First-principles data

Within DD-RSH-CAM, Ba on Zn's site in Zn2SnO4 (P4122) (on the 4c site with 4 O neighbours at a mean 1.99 Å) is found to have an emission FWHM at 300 K for electron capture in charge state +1 of 0.64 eV.
Mn on Sc's site in ScAl7N8 (Cm) (an ordered alloy) was studied in HSE06 (remark: this method missed its lab check on levels), where its emission FWHM at 300 K for electron capture in charge state 0 equals 0.66 eV.